First-principles data

| Compound | Space group | System | Method | Remark | Result |
|---|---|---|---|---|---|
| amorphous In-Zn-O with In:Zn = 5:1 | - | O atom (bonded to 4 In; 3.04 Å from the defect) at an O vacancy (charge +2; the missing O was bonded to 3 In; nearest metals In at 2.2 Å, In at 2.4 Å, In at 2.7 Å, Zn at 2.9 Å and In at 3.4 Å) | LAK on r2SCAN geometries | such values missed their lab check; a learned potential made the glass | ¹⁷O quadrupolar coupling constant C_Q -1.73 MHz |
| unsupported 6-cation-layer (001) slab cleaved from ferroelectric o-ZrO₂ (Pca21) | - | polar axis ∥ c, per 1×2 cell of 53 Å²: 2 OH⁻ on the positive face, 2 H⁺ on the negative face, 2 Ga-for-Zr substitutions, 1 O vacancy, with Ga in the surface cation layer at the positive end of the polarization | one-shot HSE06 on r2SCAN+rVV10 orbitals and geometries | the same calculation in r2SCAN+rVV10 missed its lab check; includes a lasting rearrangement of the host; the doped film is only metastable with the dopants in the middle; includes a rearrangement of a face with the dopants in the middle | energy change on moving Ga from the film's middle to the site, negative if favorable -0.469 eV per Ga |
| (2×2)-O_hcp/Ru(0001) at θ_O = 0.25 | - | surface O atom (bonded to 3 Ru, and to Hf of the adsorbate; 0.1 Å above the adsorbate-free surface's top heavy atom) beside intact adsorbed Hf(OtBu)4, adsorbed at a surface density of 0.57 × 10¹⁴ per cm² | r2SCAN on r2SCAN+rVV10 geometries | a bond of the surface opens | O Bader charge (ground state) -1.02 e; q_Bader(O) with the core hole (hole charge included) -0.72 e |
| the reaction Al(N(CH3)2)2(Cp)* → Al(N(CH3)2)2* + (Cp)* on Al/Ir-terminated IrAl(110) | - | - | harmonic transition-state theory on optB88-vdW//rev-vdW-DF2 | the same calculation in rev-vdW-DF2 missed its lab check on barriers; an adsorbate's ring lies on the surface, and has nearly left its metal; the barrier may be too low, as DFT didn't follow the whole path | decadic logarithm of the forward rate coefficient in s⁻¹ at 200 °C 8.7; decadic logarithm of the forward rate coefficient in s⁻¹ at 300 °C 9.6; decadic logarithm of the forward rate coefficient in s⁻¹ at 400 °C 10.2 |
| fluorine substituting for oxygen in amorphous indium gallium zinc oxide (In:Ga:Zn = 3:2:1) | - | fourfold-coordinated O site, originally 1.87 Å from Ga, 2.04 and 2.09 Å from two Zn, 2.10 Å from In, Fermi level at the bottom of the conduction band, ½F₂ and ½O₂ as references | DD-PBE0 | a learned potential made the glass; not checked against measurements; one site in one model; includes a lasting rearrangement of the glass | formation energy in charge state +1 -0.44 eV |
| polar orthorhombic hafnia | Pca2₁, orthorhombic | Ta–La complex (Ta_Hf–La_Hf), charge +1, spin 1/2, about C1 symmetry, nucleus: Ta with 7 O at 1.93 to 2.24 Å, part of the defect, 5.1 Å from the atom with the most spin | DD-PBE0 on HSE06 geometries | transition-metal guests' couplings missed their lab check; a lower, rearranged state exists; the electron may be partly the host's own; the isotropic part lacks core polarization | tantalum-181 axial hyperfine constant (A∥ − a)/2 0.14 MHz |
| gaseous V(NCO)4⁺ | - | cation of: tetrakis(isocyanato)vanadium | ωB97M-V//ωB97X-D3(BJ) | - | spin multiplicity of the ground state 1 |
| orthorhombic (Pca2_1) Hf₀.₅Zr₀.₅O₂(001) ferroelectric capacitor with O-terminated IrO₂(100) electrodes at zero bias | - | 8 cation planes thick, ordered alloy, rutile IrO2 strained to fit the film, abrupt single-domain model, polarization counted from cubic fluorite, with 1/2 O removed and 1/2 F added for each outermost cation at its top interface, polarized toward the top interface | PBEsol on r2SCAN+rVV10 geometries | not checked against measurements; an electrode reconstructed; the film became distorted at an interface; the reference film became distorted at an interface | top-contact Schottky barrier for electrons minus that of the stoichiometric contact 0.12 eV |